{"compound": "Sr3(BO3)2", "space_group": "C2/m, #12", "method": "an estimate of Eu²⁺'s light (r2SCAN+U ΔSCF and a learned potential's force constants)", "estimated Eu²⁺ Stokes shift [eV]": 0.58, "est. emission FWHM (Eu²⁺, 300 K) [meV]": 335}